DFT results

r2SCAN+rVV10 gives a single W adatom on a bare wurtzite ZnO (10-10) slab (remark: a lower site may have been missed; the adatom is metastable, as it's lower once it enters or rearranges the surface; may depend on the cell and k-mesh) a d(ad–O), shortest, most stable site of 1.87 Å, a height h at the preferred adsorption site, above the top atom of the clean surface of 1.24 Å, a net atomic charge from Bader analysis at the most stable site of 0.99 e and a Hirshfeld spin moment (absolute value) of the adsorbed atom at its global-minimum adsorption site of 2.57 μB. r2SCAN+rVV10 predicts that a single Sn adatom on bare MgO(100) has a d(ad–O), shortest, most stable site of 2.25 Å, a height h at the preferred adsorption site, above the top atom of the clean surface of 2.35 Å, a net atomic charge from Bader analysis at the most stable site of -0.11 e and a Hirshfeld spin moment (absolute value) of the adsorbed atom at its global-minimum adsorption site of 1.44 μB. r2SCAN+rVV10 predicts that a single Os adatom on TiN(111) with 1 ML of O occupying the sites of the next N layer (remark: the adatom is metastable, as it's lower once it enters or rearranges the surface; an idealized termination) has a d(ad–O), shortest, most stable site of 1.92 Å, a height h at the preferred adsorption site, above the top atom of the clean surface of 0.72 Å, a net atomic charge from Bader analysis at the most stable site of 0.14 e and a Hirshfeld spin moment (absolute value) of the adsorbed atom at its global-minimum adsorption site of 0.00 μB. r2SCAN+rVV10 predicts that an individual Co adatom on Ir(111) in the presence of 0.25 ML of coadsorbed O (remark: the adatom is metastable, as it's lower once it enters or rearranges the surface; functionals disagree on its spin; the added element's arrangement is assumed) has a d(ad–O), shortest, most stable site of 1.72 Å, a height h at the preferred adsorption site, above the top atom of the clean surface of 0.62 Å, a net atomic charge from Bader analysis at the most stable site of 0.78 e and a Hirshfeld spin moment (absolute value) of the adsorbed atom at its global-minimum adsorption site of 2.05 μB.